6-cation-layer (100) free-standing slab of AlN in the body-centred tetragonal (P42/mnm) phase, indexed on a 5.3 × 5.3 × 3.1 Å cell, 2×1 cell, with 3 H2O taken up on each face per 33 Å² cell
functional: one-shot HSE06 on r2SCAN+rVV10 orbitals and geometries
remark: not checked against measurements
energy with respect to bulk wurtzite (P63mc) and gas-phase H2O at 0 K: -208.0 meV per cation
ΔE_parent−wz with bulk wurtzite (P63mc) as reference: 66.6 meV per cation